Calculated properties

| formula | space group | functional | remark | ΔE_mix vs. Cc RbH2CdOI3 and Cc RbH2ZnOI3 [meV/atom] |
|---|---|---|---|---|
| triclinic Rb2H4ZnCdO2I6 | P1, triclinic | LDA | doubtful: it includes the strain energy of another functional's geometry | -1.230 |